DFT results

low-density amorphous InGaZnO4 (5.53 g/cm³), O atom (neighbours Ga at 1.94 Å (which has 4 O), Zn at 2.04 Å (4 O), In at 2.26 Å (4 O), In at 2.32 Å (6 O); 2.91 Å from the defect) at an O vacancy holding one H (charge +1; as H on metal; the missing O was bonded to 2 In and 1 Zn; nearest metals In at 1.9 Å, In at 2.0 Å, In at 3.2 Å, Zn at 3.4 Å and In at 3.4 Å) | HSE06 on r2SCAN geometries (remark: such values missed their lab check; a learned potential made the glass; includes a lasting rearrangement of the glass; the sign means little, as η is near 1) | ¹⁷O quadrupolar coupling constant C_Q -3.44 MHz | asymmetry parameter of the nuclear quadrupole interaction 0.95